aluminium nitride, Be–Ca complex (Be_Al–Ca_Al), charge -1, spin 1/2, about C1 symmetry, nucleus: Al with 4 N at 1.86 to 1.90 Å, 1.9 Å from the atom with the most spin by DD-PBE0 on HSE06 geometries => ²⁷Al quadrupolar coupling constant -4.36 MHz, Voronoi spin population of the atom -0.001 electrons